Calculated properties

amorphous In-Ga-Zn oxide (In:Ga:Zn = 3:1:1), O atom (neighbours Ga at 1.81 Å (which has 4 O), In at 2.08 Å (6 O), In at 2.17 Å (5 O)), defect-free, quenched sample 4, 1 eV broadening, energy scale calibrated to ZnO's measured peak
functional: r2SCAN with a full core hole
remark: not checked against measurements; a learned potential made the glass
cross section at the 1st of 4 maxima in the O K-edge NEXAFS spectrum: 0.88 Mb
σ_peak (O K-edge, 2nd of 4 peaks): 0.67 Mb
maximum cross-section of the 3rd of 4 peaks in the O K-edge absorption spectrum: 0.81 Mb
photoabsorption cross-section σ at O K-edge peak 4 of 4: 0.59 Mb

amorphous InGaZnO4, O atom (neighbours Ga at 1.96 Å (which has 5 O), Zn at 1.97 Å (4 O), In at 2.11 Å (6 O), In at 2.23 Å (6 O)), defect-free, quenched sample 2, 1 eV broadening, energy scale calibrated to ZnO's measured peak
functional: r2SCAN with half a core hole
remark: not checked against measurements; a learned potential made the glass
cross section at the 1st of 3 maxima in the O K-edge NEXAFS spectrum: 1.23 Mb
σ_peak (O K-edge, 2nd of 3 peaks): 0.88 Mb
maximum cross-section of the 3rd of 3 peaks in the O K-edge absorption spectrum: 0.93 Mb

a-In-Zn-O (cation ratio In:Zn = 1:1), O atom (neighbours Zn at 1.97 Å (which has 4 O), In at 2.12 Å (6 O), In at 2.16 Å (6 O), Zn at 2.22 Å (5 O)), undefected host, quenched structure no. 2, broadening width 1 eV, energies corrected to reproduce the experimental peak in ZnO
functional: LAK with a full core hole on r2SCAN geometries
remark: not checked against measurements; a learned potential made the glass
cross section at the 1st of 2 maxima in the O K-edge NEXAFS spectrum: 1.26 Mb
σ_peak (O K-edge, 2nd of 2 peaks): 0.74 Mb

a-In-Ga-O (cation ratio In:Ga = 1:1), O atom (neighbours Ga at 1.84 Å (which has 4 O), In at 2.03 Å (5 O), In at 2.21 Å (6 O)), defect-free melt-quenched model 2, after rearrangement to a lower-energy configuration, 1 eV broadening, energies calibrated against the measured peak of ZnO
functional: LAK with a full core hole on r2SCAN geometries
remark: not checked against measurements; a learned potential made the glass
cross section at the 1st of 2 maxima in the O K-edge NEXAFS spectrum: 1.07 Mb
σ_peak (O K-edge, 2nd of 2 peaks): 0.41 Mb

a-In-Zn-O (cation ratio In:Zn = 1:3), O atom (neighbours Zn at 1.88 Å (which has 4 O), Zn at 2.02 Å (5 O), Zn at 2.06 Å (4 O), In at 2.32 Å (4 O); 3.4 Å from the defect) at an O vacancy (charge 0; the missing O was bonded to 1 In and 3 Zn; nearest metals Zn at 1.7 Å, In at 1.9 Å, Zn at 1.9 Å, Zn at 2.2 Å and Zn at 3.0 Å), broadened by 1 eV, energy scale aligned to the experimental peak of ZnO
functional: r2SCAN with half a core hole
remark: not checked against measurements; a learned potential made the glass; it may ionize in a larger cell
cross section at the 1st of 3 maxima in the O K-edge NEXAFS spectrum: 0.91 Mb
σ_peak (O K-edge, 2nd of 3 peaks): 0.95 Mb
maximum cross-section of the 3rd of 3 peaks in the O K-edge absorption spectrum: 0.76 Mb

amorphous multicomponent oxide with In, Ga and Zn cations in a mole ratio of 1:3:6, O atom (neighbours Ga at 1.81 Å (which has 4 O), Zn at 2.03 Å (5 O), Zn at 2.03 Å (5 O), In at 2.49 Å (6 O)), undefected host, quenched structure no. 4, broadening width 1 eV, energies corrected to reproduce the experimental peak in ZnO
functional: r2SCAN with a full core hole
remark: not checked against measurements; a learned potential made the glass
cross section at the 1st of 2 maxima in the O K-edge NEXAFS spectrum: 1.09 Mb
σ_peak (O K-edge, 2nd of 2 peaks): 0.82 Mb

amorphous multicomponent oxide with In, Ga and Zn cations in a mole ratio of 10:1:1, O atom (neighbours In at 2.08 Å (which has 5 O), In at 2.14 Å (6 O), In at 2.25 Å (6 O)), undefected host, quenched structure no. 4, broadening width 1 eV, energies corrected to reproduce the experimental peak in ZnO
functional: LAK with a full core hole on r2SCAN geometries
remark: not checked against measurements; a learned potential made the glass
cross section at the 1st of 2 maxima in the O K-edge NEXAFS spectrum: 0.86 Mb
σ_peak (O K-edge, 2nd of 2 peaks): 0.76 Mb

amorphous multicomponent oxide with In, Ga and Zn cations in a mole ratio of 2:1:1, O atom (neighbours Zn at 1.94 Å (which has 4 O), In at 2.05 Å (6 O), In at 2.11 Å (6 O)), undefected host, quenched structure no. 4, broadening width 1 eV, energies corrected to reproduce the experimental peak in ZnO
functional: r2SCAN with a full core hole
remark: not checked against measurements; a learned potential made the glass
cross section at the 1st of 4 maxima in the O K-edge NEXAFS spectrum: 0.86 Mb
σ_peak (O K-edge, 2nd of 4 peaks): 0.59 Mb
maximum cross-section of the 3rd of 4 peaks in the O K-edge absorption spectrum: 0.64 Mb
photoabsorption cross-section σ at O K-edge peak 4 of 4: 0.51 Mb

amorphous In-Ga-Zn oxide (In:Ga:Zn = 2:1:2), O atom (neighbours Ga at 1.80 Å (which has 5 O), Zn at 1.94 Å (4 O), In at 2.08 Å (6 O)), defect-free, quenched sample 2, 1 eV broadening, energy scale calibrated to ZnO's measured peak
functional: LAK with a full core hole on r2SCAN geometries
remark: not checked against measurements; a learned potential made the glass
cross section at the 1st of 2 maxima in the O K-edge NEXAFS spectrum: 1.16 Mb
σ_peak (O K-edge, 2nd of 2 peaks): 0.86 Mb

amorphous multicomponent oxide with In, Ga and Zn cations in a mole ratio of 3:1:2, O atom (neighbours Zn at 1.95 Å (which has 4 O), Zn at 2.00 Å (5 O), In at 2.08 Å (5 O), Zn at 2.39 Å (5 O)), undefected host, quenched structure no. 1, broadening width 1 eV, energies corrected to reproduce the experimental peak in ZnO
functional: r2SCAN with a full core hole
remark: not checked against measurements; a learned potential made the glass
cross section at the 1st of 3 maxima in the O K-edge NEXAFS spectrum: 0.83 Mb
σ_peak (O K-edge, 2nd of 3 peaks): 0.80 Mb
maximum cross-section of the 3rd of 3 peaks in the O K-edge absorption spectrum: 0.60 Mb

amorphous In-Ga-Zn oxide (In:Ga:Zn = 1:2:1), O atom (neighbours Ga at 1.87 Å (which has 5 O), Zn at 1.92 Å (4 O), In at 2.04 Å (5 O); 2.71 Å from the defect) at an O vacancy (charge 0; the missing O was bonded to 1 In and 2 Ga; nearest metals In at 1.6 Å, Ga at 1.7 Å, Ga at 2.1 Å, Ga at 3.5 Å and Ga at 3.7 Å), 1 eV broadening, energy scale calibrated to ZnO's measured peak
functional: r2SCAN with a full core hole
remark: not checked against measurements; a learned potential made the glass
cross section at the 1st of 3 maxima in the O K-edge NEXAFS spectrum: 0.80 Mb
σ_peak (O K-edge, 2nd of 3 peaks): 0.79 Mb
maximum cross-section of the 3rd of 3 peaks in the O K-edge absorption spectrum: 0.39 Mb

amorphous multicomponent oxide with In, Ga and Zn cations in a mole ratio of 5:1:6, O atom (neighbours Ga at 1.86 Å (which has 4 O), Zn at 1.99 Å (4 O), Zn at 1.99 Å (4 O), In at 2.24 Å (6 O)), undefected host, quenched structure no. 3, broadening width 1 eV, energies corrected to reproduce the experimental peak in ZnO
functional: r2SCAN with a full core hole
remark: not checked against measurements; a learned potential made the glass
cross section at the 1st of 3 maxima in the O K-edge NEXAFS spectrum: 0.97 Mb
σ_peak (O K-edge, 2nd of 3 peaks): 0.91 Mb
maximum cross-section of the 3rd of 3 peaks in the O K-edge absorption spectrum: 0.42 Mb